Compound; Symmetry; Case; Functional; Remark; Result
the reaction HI* + F* → HF* + I* on Ru(0001) precovered with 11.8 F per nm²; -; 1.02 nm² cell; harmonic transition-state theory on r²SCAN+rVV10//rev-vdW-DF2; "the same calculation in rev-vdW-DF2 missed its lab check on clean surfaces' barriers; an adsorbed state may be short-lived; the barrier may be far too high, as the top wasn't joined to the reactant; a lower path, on which other bonds change too, may exist; no saddle, as the path falls straight to the products"; log10 of the reverse rate constant in s⁻¹ at 300 °C, per site at unit coverages -6.1
In1 Pd2; Pnma, no. 62; -; RPBE; not checked against measurements; "ρ₀λ product along a (constant mean free path approximation) 24.7 ×10⁻¹⁶ Ω m²; ρλ along the b axis at constant λ 11.8 ×10⁻¹⁶ Ω m²; (ρ₀λ)_c, constant mean free path 10.6 ×10⁻¹⁶ Ω m²; direction-averaged ρ₀λ product (constant mean free path approximation) 13.7 ×10⁻¹⁶ Ω m²"
Rh(CH2CHCH2)2(ads) → Rh(CH2CHCH2)(ads) + CH2CHCH2(ads) on Rh(100); -; -; RPBE//rev-vdW-DF2; this method puts whole depositions too far uphill; reaction energy with each species adsorbed separately -0.14 eV
additional Cl atom in a-TaC; -; average over simulation cells, lowest-energy site half occupied, in equilibrium with Cl2 treated as an ideal gas; PBEsol on rescaled r²SCAN geometries; "not checked against measurements; the glass itself settled at a site, which makes this unsure; a cell of the glass isn't fully settled; a most stable site has a host atom moved to another place, and a lower one may have been missed; a site's energy may be too low, if the glass itself settled; a learned potential made the glass"; "lg(p_gas/bar) at 25 °C -16.7; lg(p_gas/bar) at 100 °C -11.5; lg(p_gas/bar) at 400 °C -2.4"
non-crystalline In–Ga–Zn oxide with [In]:[Ga]:[Zn] = 2:1:2; -; "O atom (neighbours Zn at 2.05 Å (which has 4 O), In at 2.08 Å (4 O), In at 2.10 Å (6 O), In at 2.17 Å (5 O); 2.25 Å from the defect) at an O vacancy (charge +2; the missing O was bonded to 1 In and 3 Zn; nearest metals Zn at 1.9 Å, Zn at 2.4 Å, Zn at 2.4 Å, In at 2.6 Å and Zn at 3.1 Å), smeared by 1 eV, energy axis anchored to the peak position measured for ZnO"; r²SCAN with half a core hole; "such values missed their lab check; a learned potential made the glass"; "oxygen K-edge XAS onset (0.25 Mb cross-section threshold) 531.46 eV; center of gravity of the O K-edge absorption from 528 to 548 eV 538.71 eV; O K-edge XANES peak energy (peak 1 of 2) 534.2 eV; O K-edge absorption peak energy (2nd of 2 peaks) 537.9 eV"
ferroelectric LiNbO3; -; Br dopant on an O site (Br_{O}); DD-RSH-CAM; -; "shortest Br–Li bond length, q = 0 2.29 Å; Br displacement from the ideal lattice site, charge state 0 0.41 Å; shortest Br–Li bond length, q = -1 2.29 Å; Br displacement from the ideal lattice site, charge state -1 0.36 Å"
hexagonal 2H-WSe2 (P63/mmc) with Se sites 2.08% occupied by F (6.7×10²⁰ dopants/cm³); -; bulk, supercell with neutral dopants, fixed undoped r2SCAN+rVV10 lattice, Wyckoff site symmetry m, spin-orbit coupling omitted; TASK on r²SCAN+rVV10 geometries; "not checked against measurements; another form is close in energy, and other methods may prefer it"; "calculated mean energy of the in-gap dopant band (majority spin, VBM = 0) 0.37 eV; calculated lower edge of the spin-up (majority) impurity band in the bandgap relative to EV 0.34 eV; calculated majority-spin in-gap impurity band maximum above the valence band edge 0.39 eV; occupied fraction of the impurity-derived majority-spin gap states 100 %; dopant (F) contribution to the spin-majority defect band in the gap 6 %; weight of the majority-spin in-gap impurity band on the neighbors of F 63 %"
Si-O bond-breaking step in wet etching of Ga silicate by aqueous HF (cluster model Si(OH)3-OGa(OH)2(H2O)); -; 3 added explicit waters, c(etchant) = 1 mol/L, associative path instead of the lowest path located; ωB97M-V/C-PCM//B3LYP-D4; "this method missed its lab check; the metal has fewer neighbors than in many solids, so may react far more easily than its film; the metal may hold too few waters; forms with a further bridge, which can be much lower, were left out"; Gibbs free energy barrier at 25 °C (largest rise from the reactants or any preceding minimum) 66.8 kJ mol⁻¹
bare TiN(111), ending in Ti; -; etch step NF3(g) → 3 F (each on 3 Ti) + N (on 3 Ti) (NF3 breaking its N-F bond), 0.93 nm² cell; r²SCAN+rVV10; "not checked against measurements; its electronic state is in doubt; r2SCAN+rVV10's magnetism here may be an artefact"; product energy with respect to the separated reactants -16.96 eV
amorphous indium gallium oxide with an atomic In:Ga ratio of 1:1; -; "In atom (neighbours O at 2.10, 2.11, 2.17, 2.18, 2.19 and 2.21 Å; nearest metal Ga at 3.12 Å; 2.53 Å from the defect) at interstitial H (charge +1; as a hydroxyl; nearest metals In at 2.5 Å, Ga at 2.7 Å, In at 2.7 Å, In at 2.8 Å and Ga at 2.9 Å)"; r²SCAN ΔSCF; "not checked against measurements; a learned potential made the glass; without the cell's charged background, about 0.2 eV higher per unit of positive charge"; ΔBE(In 3d) relative to the In mean in the defect-free film -0.32 eV
reaction RuCl4(g) + 7/6 Al(CH3)3(g) → RuAl(s) + 1/6 AlCl3(g) + 7/2 CH3Cl(g); -; -; optB88-vdW//rev-vdW-DF2; this method missed its lab check, putting depositions too far uphill; "ΔE_elec of reaction -2.72 eV; reaction free energy at 200 °C with each gas at 1 bar -3.16 eV; reaction free energy at 300 °C with each gas at 1 bar -3.26 eV; reaction free energy at 400 °C with each gas at 1 bar -3.36 eV"
non-crystalline In–Ga–Zn oxide with [In]:[Ga]:[Zn] = 1:4:1; -; "O atom (bonded to 2 In and 2 Ga; 3.69 Å from the defect) at interstitial H (charge -1; as a hydroxyl; nearest metals Ga at 2.2 Å, Ga at 2.7 Å, Ga at 2.7 Å, Ga at 2.8 Å and In at 3.0 Å)"; r2SCAN meta-GGA; "such values missed their lab check; a learned potential made the glass; metals trap two of the electrons, and in HSE06 such forms are almost never as stable as charge +1; includes a lasting rearrangement of the glass"; "¹⁷O C_Q 4.30 MHz; asymmetry parameter η of the electric field gradient tensor 0.27"
V_O near the Al2SiO5/GaN(0001) interface; -; 1.1 Å into the amorphous Al2SiO5 from interface 2, the N face, (000-1), of GaN against Al2SiO5, total charge 0, reaction: among the atoms of the O vacancy + H2, a step that breaks Al-Si and H-H and forms Al-H, Al-H, Al-H, O-Si and Si-H; HISS; "one path at one site in one model; not checked against measurements"; ΔE_rxn -0.25 eV
C; Fd-3m; O on C's site next to Sn on C's site, charge +1, spin 1/2, about Cs symmetry, nucleus: C with 4 C at 1.53 to 1.55 Å, 2.35 Å from the atom with the most spin; DD-PBE0 on HSE06 geometries; -; "carbon-13 contact hyperfine coupling 21.0 MHz; ¹³C anisotropic hyperfine parameter b (A∥ = a + 2b) 3.11 MHz; site spin magnetisation (Voronoi-cell integration) 0.024 electrons"
β-Si3N4(0001) (NH2: 6.0 nm⁻², NH: 6.0 nm⁻²); -; "band of the N-C stretch of CH2 bonded to C and N (mixed with the C-C stretch of CH3 bonded to C; rock of CH3 bonded to C; the lower in wavenumber of 2 such; one mode per cell) at the reacting site after the step N-H* + Hf(NEtMe)4 → N-Hf(NEtMe)3* + HNEtMe, 1.5 nm² surface cell"; rev-vdW-DF2; "not checked against measurements; the product may have lower forms"; infrared band strength per cell for out-of-plane polarisation 0.5 km/mol
bare monoclinic ZrO2(-111); -; band of the Mo-O stretch of O bonded to Mo and two Zr (one mode per cell) at the reacting site after the step MoO2Cl2 → MoO2Cl* + Cl*, 1.3 nm² cell; DFT (PBEsol); "not checked against measurements; the product may have lower forms"; infrared band strength per cell for out-of-plane polarisation 37 km/mol
α-AlF3(01-12) at its sixfold site; -; reaction Al* + 3 F* + 2 NMe3(g) → Al vacancy + AlF3(NMe3)2(g) at a top Al atom (originally bonded to 6 F), 1.92 nm² cell; RPBE//r²SCAN+rVV10; not checked against measurements; overall reaction energy, normalised to the number of atoms removed 1.43 eV
isolated Ta adatom on Pt(111) at an A step (square microfacet); -; -; RPBE; the adatom is metastable, as it's lower once it enters or rearranges the surface; adatom energy at the step bottom relative to the terrace -1.544 eV
zinc-blende GaAs; F-43m; O on As's site next to interstitial H, charge +1, spin 1/2, about Cs symmetry, nucleus: Ga with 4 As at 2.45 Å, 3.93 Å from the atom with the most spin, mean of 2 alike; PBEsol on HSE06 geometries; "this charge is never the stable one; the isotropic part lacks core polarization"; "Fermi contact term for ⁶⁹Ga 68.8 MHz; dipolar hyperfine coupling T(⁶⁹Ga) (A∥ = A_iso + 2T) 5.07 MHz"
Al at the Σ5 (210)[001] symmetric tilt grain boundary in bcc W; -; one solute atom per 0.90 nm²; r2SCAN meta-GGA; not checked against measurements; FS segregation energy with the solute in its most stable site on either fracture surface, substitutional site in bulk W as zero (negative = bound) -2.04 eV
gas-phase protolysis Rh(C2H4)2Cp + CH3C(O)OH → Rh(CH3C(O)O)(C2H4)2 + CpH; -; -; ωB97X-D3(BJ); -; "S(TS) − S(separated reactants) at 298 K and 1 bar on the singlet spin surface -188.3 J/(mol K); ZPVE term in the enthalpy barrier for the singlet channel with respect to infinitely separated reactants -10.9 kJ mol⁻¹"
amorphous In-Ga-Zn oxide (In:Ga:Zn = 5:1:6); -; "In atom (bonded to 5 O; 3.86 Å from the defect) at interstitial H (charge +1; as a hydroxyl; nearest metals Zn at 2.4 Å, Ga at 2.6 Å, Zn at 2.6 Å, Zn at 2.7 Å and In at 2.8 Å)"; r2SCAN meta-GGA; "not checked against measurements; a learned potential made the glass; without the cell's charged background, about 0.2 eV higher per unit of positive charge; with the core hole its sign may differ"; "In 1s BE shift (initial state only) vs. mean In BE of the defect-free film 0.13 eV; In 1s binding energy shift without final-state effects, relative to the same atom in the absence of the defect 0.03 eV"
N1 Nb1; P-6m2, no. 187; Bi diffusion by exchange with a vacancy, occupying the N lattice site, associated with a missing N atom; PBEsol on r²SCAN geometries; not checked against measurements; vacancy–solute binding energy, positive for attraction 0.55 eV
H-terminated Si0.5Ge0.5(100)-(2×1) with one H per dimer atom; -; etch step (*Ge)(*Si)(*SiH)GeH + H(g) → (*Si)(*SiH)GeH2 + *Ge• (H• breaking the Ge-Ge back bond), at a site with one Ge that starts bonded to H at 1.54, Si at 2.40, Si at 2.46 and Ge at 2.44 Å, whose 2.44 Å bond breaks, 1.22 nm² cell; rev-vdW-DF2//r²SCAN+rVV10; "not checked against measurements; one random arrangement of the alloy"; energy of reaction (infinitely separated reactants to product) -1.07 eV